evGW0@PBEsol gives Cs4IF3 (space group #221) a calculated bandgap energy of 6.86 eV.
QSGW predicts that AlBa2AsO6 (space group #225) has a calculated bandgap energy of 3.67 eV.
HSEsol predicts that ZnK2Cs2P2 (space group #166) has a calculated bandgap energy of 1.51 eV.
DD-RSH-CAM gives AuCs2As (space group #63) (+0.75% biaxial strain in the (001) plane) a calculated bandgap energy of 1.82 eV.
HSE03 predicts that AlPtPd2 (space group #123) has a calculated bandgap energy of 0.00 eV.
HISS gives oxygen (space group #136) (at 4.5 GPa) a calculated bandgap energy of 4.09 eV.
HSE predicts that GaCu3Ti2 (space group #166) has a calculated bandgap energy of 0.00 eV.
HISS predicts that B2 cobalt aluminide (space group #221) (+3.6% shear strain between [110] and [001]) has a calculated bandgap energy of 0.00 eV. In the lab, unstrained CoAl (Pm-3m) shows a band gap of 0 eV (metallic, no gap).
M05 gives AlZnPSe (space group #160) a calculated bandgap energy of 3.87 eV.
r²SCAN gives ZnMg3Ge2O8 (space group #164) a calculated bandgap energy of 3.62 eV.
r2SCAN+D3(BJ) predicts that ordered GaSe0.5S0.5 (space group #156) (+1.5% uniaxial strain along [1-100], other dimensions held) has a calculated bandgap energy of 1.63 eV.
LC-ωPBE gives LuSb2O4Cl (space group #123) a calculated bandgap energy of 6.40 eV.